[DFT (r2SCAN)] cubic ZnS (F-43m) doped with In on 1.56% of the Zn sites (4.0×10²⁰ cm⁻³), neutral dopants in a periodic supercell, lattice constants fixed at the undoped r2SCAN values, -43m site symmetry (remark: not checked against measurements): mean nearest-neighbour distance of indium = 2.597 Å, magnitude of the In off-centring from the lattice site = 0.00 Å, net magnetic moment per dopant = 0.93 μ_B, avg. NN bond length of the replaced host atom (undoped) = 2.334 Å